## Y3CuGa2Al3 [P-62m]
r2SCAN+rVV10 results
formation enthalpy: -0.69 eV atom⁻¹

## In5AlP2As4 [P3m1], Sb substituting for P (next to 3 Al and 1 In), 1 in 8
r2SCAN+D3(BJ) results
calculated widest gap in the density of states around EF: 0.592 eV
calculated gap between the highest occupied and lowest unoccupied levels: 0.592 eV

## Mg2SeI2, two-dimensional crystal
r2SCAN+rVV10 results
electron affinity: 3.26 eV

## TiGe3O8 [P2/m], neutral vacancy on the Ge sublattice (site 1 of 2), pure-element reservoirs, 48-atom supercell
PET-OMat-S (machine-learned potential) results
formation enthalpy: 10.74 eV

## CaSn2S4 [Ama2], neutral vacancy on the S sublattice (2-fold site), 28-atom simulation cell
RS-DDH results
calculated widest gap in the density of states around EF: 2.088 eV
calculated gap between the highest occupied and lowest unoccupied levels: 2.088 eV

## Co2Cu2Al(10-11) slab [R-3m], 8.8 Å thick layer
HSE06 results
calculated band gap Eg: 0.00 eV

## Ba3Ag4Sn2 [C2/m], (110) surface, 8.9 Å film
HSE06 results
remark: doubtful: it includes the strain energy of another functional's geometry
surface energy per unit area: 0.72 J m-2

## Ba2BiTaO6 [R-3], Ge substituting for Ta, 1 in 4
r2SCAN results
remark: doubtful
total spin moment ms of the cell: 1 μB

## TiFeNiAl [F-43m], neutral vacancy on the Ti sublattice, pure-element reservoirs, 32-atom supercell
PBEsol results
formation enthalpy: 3.21 eV

## Hf4CN3 [P4/mmm], neutral vacancy on the C sublattice, 32-atom simulation cell
PBEsol results
electronic DOS in a window of about ±0.4 eV centered on the Fermi energy: 0.289 states/eV per atom

## CoRh3As4S4 [R3]
DSH results
calculated band gap Eg: 1.58 eV

## Hf3S4Te2 [C2/m], two-dimensional crystal, 1L
SG4 results
workfunction: 4.90 eV

## Y2Al3Si2 [C2/m], Y-site Hf, 1/8 substitution
r2SCAN results
substitutional energy: 0.67 eV

## BaLaPd2Ga2(11-20) slab [P-3m1], 9.0 Å thick layer
BEEF-vdW results
remark: doubtful
electronic DOS in a window of about ±0.2 eV centered on the Fermi energy: 0.771 states/eV per atom

## Co5Ag3 [Cmmm]
PBEsol results
ρ_calc: 10.05 g cm⁻³
mean nearest-neighbor separation: 2.576 angstrom
lattice constant a: 7.463 angstrom
b: 7.536 angstrom
lattice constant c: 3.634 angstrom
average distance from Co to its 12 nearest neighbors: 2.618 angstrom

## MoP2 [Cmc21], Mo-site Zr, 1/12 substitution
HSE06 results
substitutional energy: -0.26 eV

## SnGe7Se7Te [Pmm2]
HSE06 results
calculated widest gap in the density of states around EF: 0.261 eV
calculated gap between the highest occupied and lowest unoccupied levels: 0.261 eV

## Fe5Co3PtNi [P4mm]
PET-OMat-S (machine-learned potential) results
shear modulus (VRH average): 68.69 GPa
VRH-averaged elastic modulus E: 182.4 GPa
single-crystal elastic constant C11: 232.5 GPa
single-crystal elastic constant C12: 136.5 GPa
single-crystal elastic constant C13: 158.1 GPa
single-crystal elastic constant C33: 219.3 GPa

## CuGa2Te4, (101) film, about 10 Å thick (on the ordered crystal's own axes), with Se for the outermost Te
AM05 results
workfunction: 5.25 eV

## Y2Au2Sn [P42/mnm], neutral Y vacancy (site 2 of 2), 40-atom cell
r2SCAN results
remark: doubtful: a label or description may not fit the structure that was computed
electronic DOS in a window of about ±0.4 eV centered on the Fermi energy: 0.472 states/eV per atom

## Fe2Al(1 0 1) slab [I4/mmm], 13.6 Å thick layer
N12 results
remark: doubtful: it includes the strain energy of another functional's geometry
surface energy per unit area: 2.56 J m-2

## La3Cu4AlIn3 [R3m]
PET-OMat-S (machine-learned potential) results
S-wave velocity of the polycrystalline material: 1.774 km s⁻¹
Debye characteristic temperature from elastic data: 209.7 K

## Cr23C6 [Fm-3m], Sc substituting for Cr (12-fold site), 1 in 23
MS-B86bl results
electronic DOS in a window of about ±0.4 eV centered on the Fermi energy: 0.792 states/eV per atom

## Ag2CuAl2 [R3m]
r2SCAN results
lattice constant a: 2.859 angstrom
lattice constant c: 32.91 angstrom
ρ_calc: 7.126 g cm⁻³
mean nearest-neighbor separation: 2.657 angstrom
smallest interatomic separation: 2.524 angstrom

## TaWS3Se [Pm], neutral H interstitial, 24-atom cell
r2SCAN+D3(BJ) results
greatest distance moved by any host atom: 0.045 angstrom

## PdNiGe [P4/nmm], Au substituting for Pd, 25% Au
OFR2 results
electronic DOS in a window of about ±0.4 eV centered on the Fermi energy: 0.397 states/eV per atom

## Ta5Co(1 0 0) slab [C2/m], 19.2 Å thick layer
PBEsol results
electronic DOS in a window of about ±0.2 eV centered on the Fermi energy: 1.000 states/eV per atom

## VAu3(1 0 0) slab [P4/nmm], 6.2 Å thick layer
LDA results
electronic DOS in a window of about ±0.2 eV centered on the Fermi energy: 0.661 states/eV per atom

## low-pressure Mg3BN3, Mg-site Cr (4-fold site), 1/18 substitution
HSE12s results
calculated widest gap in the density of states around EF: 2.259 eV
calculated gap between the highest occupied and lowest unoccupied levels: 2.259 eV
total spin moment ms of the cell: 4 μB
largest single-site spin moment (m_max): 3.221 μB

## PtNi3GeSi3 [R3], neutral vacancy on the Pt sublattice, 32-atom simulation cell
PBEsol results
electronic DOS in a window of about ±0.4 eV centered on the Fermi energy: 0.423 states/eV per atom

## ZrI2, two-dimensional crystal
HSE06 results
E_vac − E_VBM: 4.34 eV

## AgSnBi [F-43m]
r2SCAN results
electronic DOS in a window of about ±0.4 eV centered on the Fermi energy: 0.364 states/eV per atom